DFT results

RhIrO4 (space group P21/c) by DFT (PBEsol) → density ρ 9.57 g/cc, density of states at the Fermi level 0.53 per eV per atom
Mg6Hg4Cd (space group Ibam) by r2SCAN meta-GGA → E_form -0.2 eV/atom